[PBEsol on r2SCAN+rVV10 geometries] free-standing Hf0.5Zr0.5O2 slab (parent phase: tetragonal P42/nmc, orientation: (110), cation layers: 6), hkl for a 3.6 × 3.6 × 5.2 Å cell, Hf/Zr planes alternating, +1 O (peroxide) per face per 26 Å² (remark: not checked against measurements): ΔE_bulk of the parent phase relative to the m-phase (P21/c) = 106.6 meV per cation